Computed values

gaseous V(OH)(OEt)3⁻, triplet, anion of: triethoxo(hydroxo)vanadium by ωB97X-D3(BJ) => shortest V-O distance (center to ligand) 1.888 Å, longest V-O distance (center to ligand) 1.896 Å, smallest O-V-O angle 105 degrees, largest O-V-O angle 117 degrees